Computed values

Q: What does HSE06+D3(BJ) give for an ultrathin sheet of MoWS3Se [No. 12] (3 monolayers) (remark: doubtful)?
A: The ionization potential (IP) is 5.33 eV.

Q: What does HSEsol give for the (010) surface of Hg3S2Te [Cc] (19.4 Å film)?
A: The ionization potential (IP) is 5.69 eV.

Task: estimate the r2SCAN+rVV10 result for the (110) facet of SnPb4S5 [No. 87] (slab thickness = 6.6 Å).
Answer: ionization potential (IP) 4.20 eV

Q: What does DFT-HSE06 give for the (010) surface of SnGeSi [Imma] (6.3 Å film, hydrogen-capped)?
A: The ionization potential (IP) is 4.38 eV.

Q: What does DFT-r2SCAN give for the (010) facet of RbO2F2 [No. 12] (slab thickness = 8.8 Å)?
A: The ionization potential (IP) is 6.37 eV.

Q: What does DFT-HSE06 give for the (11-20) facet of CuCaSb [No. 194] (slab thickness = 8.8 Å)?
A: The ionization potential (IP) is 4.26 eV.

Task: estimate the DFT (LDA) result for an ultrathin sheet of GaIn3Se4 [No. 6] (1 ML) (remark: doubtful).
Answer: ionization potential (IP) 5.96 eV

Q: What does DFT-r2SCAN give for the (001) surface of InGa2AlS6 [C2/c] (12.4 Å film)?
A: The ionization potential (IP) is 6.64 eV.

Task: estimate the HSE06+D3(BJ) result for an ultrathin sheet of Bi2ZnF12 [No. 2] (2 monolayers).
Answer: ionization potential (IP) 12.18 eV

Task: estimate the DFT-r2SCAN result for the (100) surface of Zn2GaPN4 [I-4] (8.9 Å film).
Answer: ionization potential (IP) 6.31 eV

Task: estimate the DFT-PBEsol result for the (001) facet of SiGe [No. 91] (d_slab = 6.9 Å, hydrogen termination).
Answer: ionization potential (IP) 5.33 eV

Task: estimate the r2SCAN+rVV10 result for the (100) facet of Cu2GeSSe2 [No. 36] (slab thickness = 17.3 Å).
Answer: ionization potential (IP) 4.93 eV